DFT results

The band of the antisymmetric deformation of CH3 bonded to C (mixed with the scissor of CH2 bonded to C and N; 3 modes per cell) at the reacting site after the step (O)2Hf(NEtMe)2* + H2O → (O)2Hf(NEtMe)(OH)* + HNEtMe (earlier: Hf(NEtMe)4 binds at O-H and loses NEtMe as HNEtMe, then the grafted group loses NEtMe as HNEtMe to another O-H) on SiO₂ (amorphous, surface OH: 4.1 nm⁻²) (cell area 1.5 nm²) was studied in rev-vdW-DF2 (remark: not checked against measurements; one small patch, and a learned potential made the glass; the product may have lower forms), where its absolute IR intensity A per cell (E-field perpendicular to the surface) equals 4.0 km/mol.